compound & case & method & remark & result \\
\hline
Hf0.5Zr0.5O2 (orthorhombic, Pca21, polar) with 1.56% of the anions replaced by Se & stress-free, one quasi-random Hf16Zr16O63Se cell, lowest unconstrained path found for polarization reversal in 32 formula units & r²SCAN+rVV10 & not checked against measurements & activation barrier for ferroelectric switching 47.1 meV per formula unit \\
polar orthorhombic (Pca21) Hf0.5Zr0.5O2 with Pr on 6.25% of the cation sites and compensating vacancies on 1.56% of the O sites & stress-free, one quasi-random Hf15Zr15Pr2O63 cell, uniform polarization reversal through the tetragonal structure & LDA & not checked against measurements; the tetragonal structure is distorted & activation barrier for ferroelectric switching 49.3 meV per formula unit; energy of the polarization-reversed state with respect to the starting state, for a fixed dopant arrangement 32.6 meV per formula unit; ferroelectric polarization P_s along c, half of the total reversal 2P_s 50.1 μC/cm2 \\
polar orthorhombic (Pca21) ZrO2 with Eu on 6.25% of the cation sites and compensating vacancies on 1.56% of the O sites & stress-free, one quasi-random Zr30Eu2O63 cell, uniform polarization reversal with the polar and spacer layers swapping roles & r²SCAN+rVV10 & not checked against measurements & activation barrier for ferroelectric switching 19.7 meV per formula unit; energy of the polarization-reversed state with respect to the starting state, for a fixed dopant arrangement 5.7 meV per formula unit; ferroelectric polarization P_s along c, half of the total reversal 2P_s 47.3 μC/cm2 \\
wurtzite-structure GaN containing 4.17 at.% beryllium and 4.17 at.% germanium relative to total cations & stress-free, one quasi-random Ga44Be2Ge2N48 cell, lowest unconstrained path found for polarization reversal in 48 formula units & HSE06 on r²SCAN+rVV10 geometries & not checked against measurements & activation barrier for ferroelectric switching 109.6 meV per formula unit \\
wurtzite-structure GaN containing 4.17 at.% zinc and 4.17 at.% tin relative to total cations & stress-free, one quasi-random Ga44Zn2Sn2N48 cell, lowest unconstrained path found for polarization reversal in 48 formula units & r²SCAN & not checked against measurements & activation barrier for ferroelectric switching 109.0 meV per formula unit \\
Pca2₁ Hf0.5Zr0.5O2 with an uncompensated oxygen-vacancy concentration of 1.56% of the O sublattice & (001) film at +2% biaxial strain, one quasi-random Hf16Zr16O63 cell, uniform polarization reversal with the polar and spacer layers swapping roles & r²SCAN & not checked against measurements & activation barrier for ferroelectric switching 21.1 meV per formula unit; energy of the polarization-reversed state with respect to the starting state, for a fixed dopant arrangement 9.6 meV per formula unit; ferroelectric polarization P_s along c, half of the total reversal 2P_s 43.6 μC/cm2 \\
wurtzite GaN with Sr on 4.17% of the cation sites and Zr on 4.17% of the cation sites & stress-free, one quasi-random Ga44Sr2Zr2N48 cell, lowest unconstrained path found for polarization reversal in 48 formula units & HSE06 on r²SCAN+rVV10 geometries & not checked against measurements & activation barrier for ferroelectric switching 95.5 meV per formula unit \\
Hf0.5Zr0.5O2, polar orthorhombic phase (Pca21) & (011) film at 0% biaxial strain, one quasi-random Hf16Zr16O64 cell, uniform polarization reversal through the tetragonal structure & PBEsol & not checked against measurements & activation barrier for ferroelectric switching 61.1 meV per formula unit; ferroelectric polarization P_s along c, half of the total reversal 2P_s 54.5 μC/cm2 \\
wurtzite Al0.67Sc0.33N with Zn on 4.17% of the cation sites and O on 4.17% of the anion sites & stress-free, one quasi-random Al30Sc16Zn2N46O2 cell, lowest unconstrained path found for polarization reversal in 48 formula units & r²SCAN+rVV10 & not checked against measurements & activation barrier for ferroelectric switching 65.7 meV per formula unit \\
polar orthorhombic (Pca21) HfO2 with Gd on 6.25% of the cation sites and compensating vacancies on 1.56% of the O sites & (001) film at 0% biaxial strain, one quasi-random Hf30Gd2O63 cell, uniform polarization reversal with the polar and spacer layers swapping roles & LDA & not checked against measurements & activation barrier for ferroelectric switching 57.3 meV per formula unit; energy of the polarization-reversed state with respect to the starting state, for a fixed dopant arrangement 20.3 meV per formula unit; ferroelectric polarization P_s along c, half of the total reversal 2P_s 51.3 μC/cm2 \\
polar orthorhombic (Pca21) HfO2 with Sc on 12.5% of the cation sites and compensating vacancies on 3.12% of the O sites & (111) film at 0% biaxial strain, one quasi-random Hf28Sc4O62 cell, lowest unconstrained path found for polarization reversal in 32 formula units & HSE06 on r²SCAN+rVV10 geometries & not checked against measurements & activation barrier for ferroelectric switching 34.4 meV per formula unit \\
polar orthorhombic (Pca21) Hf0.5Zr0.5O2 with Ta on 12.5% of the cation sites and N on 6.25% of the anion sites & stress-free, one quasi-random Hf14Zr14Ta4O60N4 cell, lowest unconstrained path found for polarization reversal in 32 formula units & PBEsol & not checked against measurements & activation barrier for ferroelectric switching 54.1 meV per formula unit \\
polar orthorhombic (Pca21) HfO2 with Y on 6.25% of the cation sites and compensating vacancies on 1.56% of the O sites & (111) film at +1% biaxial strain, one quasi-random Hf30Y2O63 cell, uniform polarization reversal with oxygen crossing the cation planes, through Pbcm & r²SCAN+rVV10 & not checked against measurements & activation barrier for ferroelectric switching 170.2 meV per formula unit; energy of the polarization-reversed state with respect to the starting state, for a fixed dopant arrangement 0.3 meV per formula unit; ferroelectric polarization P_s along c, half of the total reversal 2P_s 68.6 μC/cm2; P_s (⊥ film plane) 39.5 μC/cm2 \\
polar orthorhombic (Pca21) HfO2 with Nd on 6.25% of the cation sites and compensating vacancies on 1.56% of the O sites & (111) film at +2% biaxial strain, one quasi-random Hf30Nd2O63 cell, uniform polarization reversal through the tetragonal structure & LDA & not checked against measurements; the tetragonal structure is no minimum here, so the path may pass by others & activation barrier for ferroelectric switching 54.3 meV per formula unit; energy of the polarization-reversed state with respect to the starting state, for a fixed dopant arrangement 25.6 meV per formula unit; ferroelectric polarization P_s along c, half of the total reversal 2P_s 46.5 μC/cm2 \\
cation-codoped polar orthorhombic ZrO2 containing Ca (6.25% of cation sites) and W (6.25% of cation sites) & stress-free, one quasi-random Zr28Ca2W2O64 cell, uniform polarization reversal with the polar and spacer layers swapping roles & r²SCAN & not checked against measurements & activation barrier for ferroelectric switching 23.6 meV per formula unit; energy of the polarization-reversed state with respect to the starting state, for a fixed dopant arrangement -3.6 meV per formula unit; ferroelectric polarization P_s along c, half of the total reversal 2P_s 50.4 μC/cm2 \\
polar orthorhombic (Pca21) HfO2 with Sr on 6.25% of the cation sites and compensating vacancies on 3.12% of the O sites & (111) film at 0% biaxial strain, one quasi-random Hf30Sr2O62 cell, uniform polarization reversal with oxygen crossing the cation planes, through Pbcm & HSE06 on r²SCAN+rVV10 geometries & not checked against measurements & activation barrier for ferroelectric switching 164.8 meV per formula unit \\